compound, space group, case, functional, remark, result
the gas-phase ligand exchange MoI4 + SiH2Cl2 → MoHI3 + SiHCl2I, -, -, PW6B95-D3(BJ)//ωB97X-D3(BJ) (ωB97X-V for some structures), not checked against measurements, ΔH‡(298 K) relative to separated reactants on the triplet surface 68.5 kJ/mol
"amorphous Si2N2O with 1.7 NH2, 3.4 OH and 3.4 NH per nm²", -, "Al atom (bonded to 3 Cl, and to O of the surface) of intact adsorbed AlCl3, coverage 0.85 per nm²", r2SCAN ΔSCF on r2SCAN+rVV10 geometries, "its lab check passed, but had no case like this; one small patch, and a learned potential made the glass; the surface is metastable, as it has a lower form; its calibration, in a metal, may not carry over; a bond of the surface opens", binding energy Eb of the aluminum 2p3/2 level with respect to the vacuum level of the surface without adsorbates (calibrated to one measured line) 79.03 eV
ordered Hf₀.₅Zr₀.₅O₂, Pc, "F–Ga complex (FO–GaHf), polar orthorhombic phase, Hf and Zr in alternate (001) planes, charge -1, spin 1/2, on the O site with 2 Hf and 1 Zr at a mean 2.11 Å, about C1 symmetry, nucleus: O with 1 Ga at 2.00 Å and 2 Zr at 2.01 to 2.12 Å, 2.0 Å from the atom with the most spin", HSE06, this charge is never the stable one, local p-channel spin population (PAW-sphere projection) 0.028 electrons
cluster of 4 Ru atoms on the clean rutile TiO₂(110) surface, -, "most stable structure located, not reacted with the substrate", rev-vdW-DF2, the same calculation in r2SCAN+rVV10 missed its lab check; the intact adatom is only metastable; depends on the slab's thickness, Eb = [n E_adatom/slab − E_cluster/slab − (n − 1) E_slab]/n 1.45 eV; energy to remove one atom from the cluster as an isolated adatom 2.44 eV
amorphous InGaZnO4 of low density (5.53 g/cm³), -, "O atom (neighbours Ga at 1.94 Å (which has 5 O), In at 2.08 Å (4 O), In at 2.19 Å (6 O); 3.5 Å from the defect) at an O vacancy (charge 0; the missing O was bonded to 2 In and 2 Ga; nearest metals Ga at 1.7 Å, In at 1.8 Å, In at 2.4 Å, Ga at 2.5 Å and In at 3.3 Å), 1 eV broadening, energy scale calibrated to ZnO's measured peak", r2SCAN with half a core hole, not checked against measurements; a learned potential made the glass, absolute height of the 1st of 3 peaks in the oxygen K-edge absorption spectrum 1.14 Mb; O K-edge XAS intensity at the top of peak 2 of 3 (as a cross section) 0.78 Mb; O K-edge NEXAFS cross section at the 3rd of 3 maxima 0.52 Mb
hexagonal lanthanum(III) oxide, -, "Y substitutional on La (YLa), charge +1, spin 1/2, about C1 symmetry, nucleus: La with 7 O at 2.32 to 2.78 Å, 2.78 Å from the atom with the most spin", PBEsol on HSE06 geometries, the isotropic part lacks core polarization, A_iso(¹³⁹La) -12.2 MHz; anisotropic HF constant b of ¹³⁹La (defined by A∥ = a + 2b) 0.76 MHz
w-aluminum nitride, -, "Na substitutional on Al (NaAl), N↑ − N↓ equivalent to 2 μB at q = 0 and 1 μB at q = -1, higher-lying local minimum at q = -1", HSE06, -, configuration-coordinate difference ΔQ between the q = 0 and q = -1 equilibrium geometries 1.19 amu^½ Å; largest atomic displacement between the 0 and -1 charge states 0.12 Å
the aqueous cleavage of the Si-O bond of Si(CH2NH2)(OH)2-OSiH3 (a cluster model of a low-k film or a silane's monolayer) by HF2⁻, -, "3 further explicit waters, etchant at 1 mol/L, associative path", ωB97M-V/SMD//B3LYP-D4, this method missed its lab check, "Gibbs free energy of association of the separated reactants into the reactant complex at 25 °C -16.6 kJ/mol; G_rel of the 1st TS (forming Si–F bond, 25 °C, zero at separated reactants) -2.5 kJ/mol; G(adduct intermediate) − G(separated reactants) at 25 °C -23.1 kJ/mol; Gibbs energy at 25 °C of the second transition state, where the silicon–oxygen bond breaks, referenced to infinitely separated reactants 25.8 kJ/mol; ΔG of the product complex vs. separated reactants (25 °C) -1.2 kJ/mol"
gaseous GeMe2Br2, -, name: dibromodimethylgermane, binary-encounter-Bethe (BEB) theory on Hartree-Fock orbitals with an ωB97M-V threshold, this method missed its lab check, peak electron-impact total ionization cross section (TICS) 16.6 Å²
"Ru(0001)-p(2×2)-O (θ = 1/4, hcp sites)", -, "surface O atom (bonded to 3 Ru, and to Si of the adsorbate; 0.1 Å above the adsorbate-free surface's top heavy atom) beside intact adsorbed SiI4, adsorption density 0.99 nm⁻²", r2SCAN on r2SCAN+rVV10 geometries, "at best metastable, as a reacted form is lower", ground-state Bader charge of O -1.34 e; Bader charge of O with the core hole (hole charge included) -0.90 e
reaction Mo(N(CH3)2)4(g) + 12 HCOOH(g) → Mo(s) + 7 CO2(g) + 10 CO(g) + 12 H2(g) + 3 CH4(g) + 4 NH3(g), -, -, RPBE//rev-vdW-DF2, "this method missed its lab check, putting depositions too far uphill", "reaction energy (electronic) 4.75 eV; ΔG_rxn (200 °C, each gas at 1 bar) -12.87 eV; ΔG_rxn (300 °C, each gas at 1 bar) -15.89 eV; ΔG_rxn (400 °C, each gas at 1 bar) -18.92 eV"
β-Si3N4(0001) with 6.0 NH2 and 6.0 NH per nm², -, "I atom (in I3Si; bonded to Si; one of 3 alike) of the adsorbed product of the step N-H* + SiI4 → N-SiI3* + HI, coverage 0.67 per nm²", r2SCAN on r2SCAN+rVV10 geometries, the product may have lower forms, ground-state Bader charge of I -0.54 e; Bader charge of I with the core hole (hole charge included) 0.10 e; Bader electrons gained by the adsorbate upon core-hole creation (overestimates the charge transfer) 0.17; range (max − min) of I 3d5/2 shifts over like atoms in the initial-state approximation 0.26 eV
reaction Cu(P(CH3)3)(acac)* → Cu(CH3C(O)CHC(CH2)O)(P(CH3)3)* + H* on Al-terminated θ-CuAl2(001) precovered with 16.4 H per nm², -, "1.83 nm² cell, acac: acetylacetonate", RPBE//rev-vdW-DF2, "the surface itself rearranges; the layer rearranges into a higher form than its reference, and a lower one may exist; may include a further rebuilding of the surface; a lower path, on which other bonds change too, may exist; the clean surface was searched harder than the layer", "transition-state energy relative to that on the clean surface, both referenced to the gas phase 2.76 eV"
zincblende indium(III) phosphide, F-43m, "C–C complex (CP–CP), charge +2, Cs symmetry, local vibrational mode: the highest of 5, mainly a stretch of C-C", r²SCAN, -, fractional contribution to the mode's kinetic energy from the defect's other carbon atom 0.51; proportion of the vibrational mode's kinetic energy carried by one atom of the defect's carbon pair 0.49; angular deviation from ⟨110⟩ of the motion of the other atom of the defect's carbon pair 8 deg
CHCHCHC/Rh(100), -, -, rev-vdW-DF2, this method missed its lab check, ΔEf [CH₄(g)/H₂(g) reference] 3.40 eV
regular In atom (as a self-trapping site) near the interface of amorphous HfO2 on amorphous In3GaZn2O8, -, "3.1 Å into the amorphous In3GaZn2O8 from interface 1, at a site bonded to 5 O, Fermi level at the VBM of amorphous In3GaZn2O8", HSE06, one site in one model; not checked against measurements, formation energy relative to the as-built neutral site at charge 0 0.00 eV
aqueous cleavage of the Si-O bond of Si(OH)3-OC2H5 (a cluster model of deposited SiO2) by water (helped by H3PO4), -, "associative pathway, 3 additional explicit waters, etchant concentration 1 mol/L", r2SCAN-D4/SMD//B3LYP-D4, this method missed its lab check; the change with temperature is unreliable, decadic logarithm of the Eyring–Polanyi rate per bond in s⁻¹ at 80 °C with etchant at 1 mol dm⁻³ 2.1; decadic logarithm of the Eyring–Polanyi rate per bond in s⁻¹ at 160 °C with etchant at 1 mol dm⁻³ 2.0
diamond cubic silicon, Fd-3m, "Pt–Se complex (PtSi–SeSi), lowest-energy configuration for each charge state", r²SCAN, -, "trace of the relaxation volume tensor for q = +1, EF at the VBM 2.9 Å3; relaxation volume ΔV_rel of the +1 charge state, Fermi energy at the conduction band edge 0.1 Å3; (dE_f/dε_∥)_min over orientations, (001) biaxial strain, tension positive, q = +1, EF = E_VBM -70 meV/%; max. slope of formation energy vs. (001) biaxial tensile strain across orientational variants of the defect, q = +1, EF = VBM 1 meV/%; strain derivative of the defect formation energy for uniaxial stress along [110] (tensile strain positive), charge state +1, EF at the VBM, minimum over defect orientations -58 meV/%; upper limit over orientations of the formation energy vs. tensile strain slope, uniaxial stress along [110], charge +1, Fermi energy at the valence band edge 59 meV/%"
Mg substituting for one Ni atom in the outermost layer of the ferromagnetic Ni(111) surface, -, -, r2SCAN+rVV10 on rescaled rev-vdW-DF2 geometries, the same calculation in rev-vdW-DF2 missed its lab check on pure metals, "substitution energy of Mg for Ni relative to solid Mg and ferromagnetic bulk Ni -0.76 eV; seg. energy (ref. like site at depth 4.0 Å, negative favors this site) -0.90 eV"
non-crystalline ZrF₄, -, "reaction Zr(C2H5)2* + F* + C2H6(g) → Zr(C2H5)3* + HF(g) at a top Zr atom (originally bonded to 6 F), periodic surface cell, 1.39 nm² in area", HSE06-D3(BJ)//r2SCAN+rVV10, not checked against measurements; one site of one small amorphous model, energy of reaction for ligand uptake 2.73 eV
a-In-Zn-O (cation ratio In:Zn = 2:1), -, "O atom (bonded to 3 In and 1 Zn; 2.71 Å from the defect) at an O vacancy holding two H (charge +2; as one H on metal and a hydroxyl; the missing O was bonded to 4 In; nearest metals In at 1.9 Å, In at 2.0 Å, In at 2.4 Å, In at 2.6 Å and In at 3.3 Å)", HSE06 on r2SCAN geometries, such values missed their lab check; a learned potential made the glass; includes a lasting rearrangement of the glass, C_Q(¹⁷O) 1.93 MHz
Ge dangling bond (O_3≡Ge•) near the nitrided GeO₂/Ge(001) interface, -, "5.1 Å into the amorphous GeO2 from interface 1, total charge 0, reaction: Ge• + H2O → Ge-OH + H", HISS + transition-state theory with a kT/h prefactor, "one path at one site in one model; the released atom ends up bonded, not free; an end point may not be fully relaxed; more than one step, with one saddle converged; not checked against measurements", log10 of the forward rate constant (s⁻¹) from the ZPE-corrected barrier at 125 °C -6.8; log10 of the forward rate constant (s⁻¹) from the ZPE-corrected barrier at 400 °C 1.5
Ge vacancy near the interface of a HfO₂/SiO₂ bilayer on Si₀.₅Ge₀.₅(001) strained to match Si, -, "1.7 Å into the Si0.5Ge0.5 from interface 1, the upper (001) face of Si0.5Ge0.5 against SiO2, at a site bonded to 4 Si, Fermi level at the VBM of Si0.5Ge0.5, against Ge", HISS, one site in one model; the defect moves or rebonds away from this site; not converged with the cell's size; not checked against measurements, "formation energy, charge state +1 4.05 eV"
non-crystalline In–Ga–Zn oxide with [In]:[Ga]:[Zn] = 1:2:1, -, "O atom (bonded to 2 In and 1 Ga; 3.90 Å from the defect) at interstitial H (charge +1; as a hydroxyl; nearest metals Ga at 2.5 Å, Zn at 2.5 Å, Zn at 2.6 Å, In at 2.8 Å and Ga at 3.0 Å)", r²SCAN, such values missed their lab check; a learned potential made the glass, C_Q(¹⁷O) 5.31 MHz; EFG tensor asymmetry 0.37